We ran ωB97X-D3(BJ) on the activated complex through which TaI₅ and SiH(CH₃)₃ exchange ligands in the gas phase to form TaHI₄ and SiI(CH₃)₃ (singlet reaction channel) and found that its imaginary frequency magnitude is 143 1/cm, its length of the extra tantalum-silicon bond connecting the two reaction partners is 3.47 Å, its MBO(Ta–Si) for the additional bond between reactants 1 and 2 is 0.14 and its Hirshfeld group charge Q of the atoms originating from the first reactant is -0.06 e.
When the reaction Si-C + H2S → Si-SH + H-C of one molecule with one Si-C bond in amorphous SiOCN (hydrogen content 11 at.%, cell composition Si₄₀O₄₀N₁₈C₁₀H₁₄) (local environment of one typical 1.86 Å bond: 2 O, 1 N and 1 C around the attacked Si, 2 H and 2 Si around the departing C, with angles of 109°, 110° and 112° to the bond at the latter) is calculated with PBE0-D3(BJ) on r2SCAN+rVV10 geometries (remark: the same calculation in r2SCAN+rVV10 missed its lab check on reaction energies; the glass is a bond-switching model), the reaction energy ΔE referenced to the isolated molecule and the bare glass, negative if favorable is -0.04 eV.
We ran PBE0-D3(BJ)//ωB97X-D3(BJ) on the gas-phase dissociation Sn(OH)(iPr-amd) → Sn(OH) + iPr-amd (iPr-amd: N,N'-diisopropylacetamidinato) (remark: not checked against measurements) and found that its BDE at 0 K is 3.50 eV.
We ran r2SCAN meta-GGA on a Zn atom (bonded to 4 O; 3.27 Å from the defect) at an O vacancy holding one H (charge +1; as H on metal; the missing O was bonded to 2 In and 2 Zn; nearest metals Zn at 1.9 Å, In at 2.1 Å, In at 2.2 Å, Zn at 2.7 Å and Zn at 3.4 Å) in amorphous In-Zn oxide (In:Zn = 1:2) (remark: not checked against measurements; a learned potential made the glass; includes a lasting rearrangement of the glass; without the cell's charged background, about 0.2 eV higher per unit of positive charge; with the core hole its sign may differ) and found that its initial-state Zn 1s core-level binding energy shift relative to the Zn average in the defect-free film is 0.03 eV and its initial-state Zn 1s core-level binding energy shift relative to the same atom in the defect-free structure is -0.05 eV.
When the SiH₃Cl* → SiH₃* + Cl* reaction on PF₃-precovered (3.1 PF₃/nm²) RuSi(110) of CsCl type with Ru/Si termination (A = 0.97 nm²) is calculated with optB88-vdW//rev-vdW-DF2 (remark: the same calculation in rev-vdW-DF2 missed its lab check on clean surfaces' barriers; the barrier may be too high, as the path starts above the reactants' lowest state), the activation energy of the reverse reaction from the separately adsorbed products is 0.52 eV, the transition-state energy relative to the gas-phase reactant is -0.53 eV and the transition-state destabilization relative to the clean surface, both energies referenced to the gas (positive = less stable) is 0.14 eV.
We ran ωB97M-V/C-PCM//B3LYP-D4 on the aqueous cleavage of the B-O bond of B(OH)2-OSi(OH)3 (a cluster model of borosilicate glass) by F⁻ (1 further explicit water, etchant at 1 mol/L, associative path) (remark: this method missed its lab check; with so few waters the barrier may be far off) and found that its ΔG‡ at 25 °C (maximum rise in G from the reactants or any prior minimum) is 83.3 kJ mol⁻¹ and its lg(k/s⁻¹) per bond from Eyring theory at 25 °C and c(etchant) = 1 mol/L is -1.8.
We ran r2SCAN meta-GGA on calcium-doped ZrO₂, monoclinic P21/c polymorph, 6.25% cation-site substitution, 3.12% of O sites vacant as compensation (Zr₃₀Ca₂O₆₂ SQS supercell, one configuration, matched to the polar phase's (001) plane at +2% biaxial strain, own lowest-energy orientation) (remark: not checked against measurements; the polar phase is strongly distorted) and found that its total energy difference with respect to the Pca2_1 ferroelectric film is -67.0 meV per formula unit.
When the etch reaction HfF4(s) + 2 H2O(g) → HfF2(OH)2(g) + 2 HF(g) of bulk HfF₄ crystal (C2/c) is calculated with rev-vdW-DF2//r2SCAN+rVV10 (remark: only r2SCAN+rVV10 has a lab check's verdict), the ΔE_overall per atom removed is 2.98 eV.
When Cu_Si in Ti₅Si₃(0001) (top surface layer, Si/Ti-terminated) is calculated with RPBE on rescaled rev-vdW-DF2 geometries (remark: the same calculation in rev-vdW-DF2 missed its lab check on pure metals), the E_sub (Cu replacing Si, solid Cu and Si as references) is 1.88 eV and the segregation energy ΔE_seg referenced to a like site 5.1 Å beneath the surface (negative values favour this site) is -0.18 eV.
We ran HSE06-D3(BJ) on the band of the rock of CH3 bonded to N (the highest in wavenumber of 3 such; one mode per cell) at the reacting site after the step SiMe3(NMe2) → SiMe3* + NMe2* on bare MgO(100) (1.4 nm² cell) (remark: such values missed their lab check in r2SCAN+rVV10; the product may have lower forms) and found that its harmonic wavenumber is 1235 1/cm.
When the point defect Ptᵢ in AlTa₂C (P6₃/mmc) is calculated with RPBE on r2SCAN geometries (remark: not checked against measurements), the E_sol(Pt) vs. bulk Pt is -0.11 eV.
We ran LAK ΔSCF on r2SCAN geometries on an O atom (neighbours Zn at 1.92 Å (which has 4 O), Zn at 1.95 Å (4 O), Zn at 2.05 Å (3 O), Zn at 2.05 Å (4 O); 3.59 Å from the defect) at an O vacancy holding one H (charge -1; as H on metal; the missing O was bonded to 4 Zn; nearest metals Zn at 1.9 Å, Zn at 2.0 Å, Zn at 2.1 Å, Zn at 2.2 Å and Zn at 3.4 Å) in amorphous gallium-zinc oxide (1:5 Ga:Zn) (remark: not checked against measurements; a learned potential made the glass; it may ionize in a larger cell; metals trap two of the electrons, and in HSE06 such forms are almost never as stable as charge +1; without the cell's charged background, about 0.2 eV higher per unit of positive charge) and found that its XPS chemical shift ΔEb of the O 1s level relative to its mean in the defect-free film is -0.50 eV.
We ran PBEsol + non-self-consistent spin-orbit coupling on rescaled r2SCAN geometries on a freestanding 1.93 nm thick membrane with (111) surface orientation, made of TaC (Fm3̄m) (15 atomic layers, Ta-terminated on both sides, T = 300 K, transport along [101̄]) (remark: not checked against measurements) and found that its width-normalised Sharvin conductance GSh/W is 13.7 G₀/nm, its Sharvin conductance per unit cross section GSh/A is 0.551 ×10¹⁵ S/m², its ballistic conductance per area normalized to the bulk value is 0.510 and its CRTA conductivity divided by the bulk value at identical τ is 0.257.
When the point defect Sn_Hf in hafnon (HfSiO₄) (spin-polarized, total moment 1 μB at charge state +1 and 0 μB at charge state 0) is calculated with DD-r2SCAN (remark: such values missed their lab check), the ħω_eff, charge state q = +1, along the +1/0 configuration coordinate is 30 meV, the lattice relaxation energy in charge state 0, starting from the relaxed structure of charge state +1 is 1.69 eV, the mean number of phonons emitted (Huang–Rhys factor) on relaxing in charge state 0 from the charge +1 geometry is 45, the ħω_eff, charge state q = 0, along the +1/0 configuration coordinate is 33 meV and the spectral width of the emission at T = 0 K (e⁻ capture, initial q = +1) is 0.62 eV.
When the reaction MoOCl₄* + SiCl₃* → MoOCl₃* + SiCl₄* on the Si-terminated Mo₅Si₃(110) surface is calculated with RPBE//rev-vdW-DF2 (remark: the barrier may be too low, as DFT didn't follow the whole path; a much lower path may exist), the Ea relative to separately adsorbed reactants is 1.65 eV.
We ran r2SCAN+rVV10 on a slab model of the tetragonal ZrO₂ (001) surface (P42/nmc, free-standing, 4 cation layers) (indices for (a, b, c) = (3.6, 3.6, 5.2) Å, 2 H₂O(ads) per 26 Å² on each side) (remark: not checked against measurements; it may have no barrier to the lower form; only metastable) and found that its average bond length of 2-fold coordinated surface O is 2.02 Å, its mean Bader charge of 2-coordinate oxygen at the surface is -1.27 e, its average bond length of 4-fold coordinated surface O is 2.24 Å and its mean Bader charge of 4-coordinate oxygen at the surface is -1.34 e.
When an H atom (neighbours Ga at 1.56 Å (which has 3 O), Ga at 2.17 Å (5 O); nearest O at 2.47 and 2.60 Å) at an O vacancy holding one H (charge 0; as H on metal; the missing O was bonded to 4 Ga; nearest metals Ga at 1.7 Å, Ga at 2.2 Å, Ga at 2.2 Å, Ga at 2.3 Å and Ga at 3.4 Å) in non-crystalline Ga₂O₃ is calculated with LAK on r2SCAN geometries (remark: not checked against measurements; a learned potential made the glass; this form is never the stable one in HSE06), the isotropic hyperfine coupling a_iso(¹H) is 38.9 MHz, the weakest principal hyperfine coupling to the hydrogen-1 nucleus is 32.2 MHz, the principal value of A(¹H) with the second-largest magnitude is 32.6 MHz and the largest-magnitude principal value of the ¹H hyperfine tensor is 51.7 MHz.
When the dissociation of adsorbed HCOOH into adsorbed HCOO and H on Rh(111) with 1.3 preadsorbed Cp ligands per nm² (A = 1.57 nm²) is calculated with rev-vdW-DF2 (remark: this method missed its lab check on clean surfaces' barriers), the activation barrier relative to the adsorbed reactant is 0.24 eV and the activation energy of the reverse reaction from the separately adsorbed products is 1.04 eV.
When a Si atom (bonded to 1 O at 1.68 Å and 3 Si at 2.36 to 2.38 Å; 1.9 Å from the defect's centre; 2.6 Å into the Si from the interface) at a regular Si-Si bond with added Cl (charge 0; spin moment 1 μB; 1.0 Å into the Si from the interface) in a stack of model 2 of the SiO₂/Si(001) interface is calculated with PBEsol ΔSCF on HSE06 geometries (remark: atoms' shifts narrowly missed their lab check; one small model of the interface; the mean of any spin-split line; the named bond stays whole, and another breaks; the frozen core made Si's shifts 12% too large in test molecules), the EB(Si 2p, with defect) − EB(Si 2p, same atom without defect) is 0.05 eV.
When Ga on In's site next to Ga on In's site in bixbyite In2O3 (Ia-3) (in its lowest form at each charge) is calculated with HSE06 hybrid DFT (remark: the pair may not be bound; not checked against measurements), the (0/+1) charge transition level above the VBM is 0.55 eV, the linear pressure coefficient of ε(+1/0) − E_VBM is -16 meV/GPa and the ∂(E_CBM − ε(+1/0))/∂P is 53 meV/GPa.
When the reaction Si-O + HBr → Si-Br + H-O of one molecule with one Si-O bond in glassy La₂Si₂O₇ (single site picked for low TS energy, d(Si–O) = 1.61 Å, attacked Si coordination 4 O, leaving O coordination 1 Si + 2 La, angles to the bond at that O = 97°, 113°) is calculated with r2SCAN+rVV10 (remark: this method missed its lab check on reaction energies; a learned potential made the glass; other bonds change too; the search is unsure in glasses with a metal; the molecule splits at another bond first; the attacked bond doesn't fully break), the ΔG of reaction at 25 °C, 1 bar per gas is 0.82 eV, the ΔG of reaction at 400 °C, 1 bar per gas is 1.42 eV and the ΔG of reaction at 900 °C, 1 bar per gas is 2.18 eV.
We ran r2SCAN+rVV10 on polar orthorhombic (Pca21) Hf0.5Zr0.5O2 with uncompensated vacancies on 3.12% of the O sites ((111) film at +2% biaxial strain, one quasi-random Hf16Zr16O62 cell) (remark: not checked against measurements) and found that its calculated bandgap (counting any defect levels) is 1.65 eV.
When one impact of a neutral 15 eV Ar atom on pristine Si₀.₅Ge₀.₅(100) in the p(2×2) asymmetric-dimer configuration (incidence along the surface normal, impact parameter 0.80 Å with respect to first-layer Ge and 1.81 Å with respect to Ge at 1.5 Å depth, surface temperature 0 K, depth counted downward from the top host atom) is calculated with r2SCAN molecular dynamics (remark: one trajectory, not a mean), the kinetic energy (KE) of the bombarding particle after 1.3 fs is 15.00 eV, the kinetic energy (KE) of the bombarding particle after 8.9 fs is 14.88 eV, the kinetic energy (KE) of the bombarding particle after 16.7 fs is 14.19 eV, the kinetic energy (KE) of the bombarding particle after 24.8 fs is 11.42 eV, the kinetic energy (KE) of the bombarding particle after 34.8 fs is 4.78 eV and the kinetic energy (KE) of the bombarding particle after 37.2 fs is 4.01 eV.
We ran harmonic transition-state theory on RPBE//rev-vdW-DF2 on the reaction ZrCpCl3* + Si* → ZrCpCl2* + SiCl* on Si-terminated ZrSi2(021) (axes c < a < b) and found that its log10 of the site-normalized forward rate constant in s⁻¹ at unit coverages, 200 °C is 7.0, its log10 of the site-normalized forward rate constant in s⁻¹ at unit coverages, 300 °C is 7.9, its log10 of the site-normalized forward rate constant in s⁻¹ at unit coverages, 400 °C is 8.5 and its base-10 logarithm of the per-site reverse rate constant in s⁻¹ at 300 °C and unit coverages is 2.4.
We ran r2SCAN meta-GGA on Be on In's site next to O on P's site in zinc-blende InP (F-43m) (charge +2, atom: O with 1 Be at 1.50 Å and 1 P at 1.61 Å, part of the defect) and found that its net Bader charge on O in the ground state is -1.60 e.
We ran r2SCAN+rVV10 on the etch step (*Si)2(*SiH)Si• + Br2(g) → (*Si)2(*SiH)SiBr + Br(g) (the dangling bond taking Br from Br2) on H/Si(100)-(2×1) with H-Si-Si-H dimers (in-plane cell area of 1.18 nm²) (remark: its k-points omit Γ, so the gap may be too wide) and found that its calculated initial thin-slab band gap including surface states is 1.12 eV and its calculated E_LUMO − E_HOMO of the reacted thin slab (surface states counted, any gas product removed) is 1.67 eV.
We ran HSE06 hybrid DFT on interstitial O near the interface of SiO2 on 4H-SiC(11-20) (1.4 Å into the 4H-SiC from interface 1, bonded to 2 Si at charge +2, bonded to 3 Si at charge -2) (remark: one site in one model; one charge is only metastable; includes a wider rearrangement of the stack; the defect moves or rebonds away from this site; this method missed its lab check; includes rebonding) and found that its vertical (-1 → 0) level relative to the valence band maximum of 4H-SiC is 1.84 eV, its E_rel (q: -1 → 0, after the vertical transition) is 1.90 eV and its configuration-coordinate difference ΔQ between the 0 and -1 charge states is 5.4 amu^½ Å.
When gaseous Rh(CH3S)F5 is calculated with ωB97X-D3(BJ) (remark: spin-contaminated; a ground state's spin is unsure; a species has a lower, rearranged form), the μ is 7.67 D.
We ran r2SCAN meta-GGA on a Zn atom (bonded to 4 O; 3.41 Å from the defect) at an O vacancy holding one H (charge -1; as H on metal; the missing O was bonded to 2 Ga and 1 Zn; nearest metals Ga at 1.4 Å, Ga at 2.1 Å, Zn at 2.6 Å, Ga at 2.9 Å and Ga at 3.1 Å) in amorphous multicomponent oxide with In, Ga and Zn cations in a mole ratio of 1:2:1 (remark: not checked against measurements; a learned potential made the glass; it may ionize in a larger cell; metals trap two of the electrons, and in HSE06 such forms are almost never as stable as charge +1; without the cell's charged background, about 0.2 eV higher per unit of positive charge; with the core hole its sign may differ) and found that its initial-state Zn 1s core-level binding energy shift relative to the Zn average in the defect-free film is -0.06 eV and its initial-state Zn 1s core-level binding energy shift relative to the same atom in the defect-free structure is -0.02 eV.
When the point defect Ga_Ge in rutile GeO₂ (charge 0, spin 1/2, about Cs symmetry, nucleus: Ge with 6 O at 1.83 to 1.97 Å, 1.97 Å from the atom with the most spin) is calculated with DD-PBE0 on HSE06 geometries (remark: the isotropic part lacks core polarization), the a_iso(⁷³Ge) is 6.87 MHz and the ⁷³Ge anisotropic hf coupling A_aniso (A∥ = A_iso + 2A_aniso) is 0.25 MHz.
We ran BEEF-vdW on rescaled rev-vdW-DF2 geometries on near-surface outward diffusion of atomic N in the Al-terminated Al₃Ti(110) slab (θ_N = 10.0 nm⁻² (7 atoms/cell), least-bound atom, IS: lowest minimum at depth 2.15–5 Å, FS: lowest subsurface minimum at depth ≤ 2.15 Å, rest of the adlayer still adsorbed) (remark: not checked against measurements; the layer reconstructs the surface, and other reconstructions may be lower; a whole plane shifted sideways, so it may depend on the slab's size; the saddle leads to a state with a displaced host atom; not the effective barrier, as the route passes a lower minimum that would trap the atom) and found that its energy of the saddle point relative to the starting site, without zero-point energy is 0.64 eV.
When the gas-phase ion-pair formation e⁻ + Nb(O)HEt2 → NbHEt2⁺ + O⁻ + e⁻ is calculated with ωB97M-V//ωB97X-D3(BJ) (remark: not checked against measurements; unsure, as CCSD(T) disagrees), the thermodynamic energy threshold E_thr at 0 K is 12.43 eV.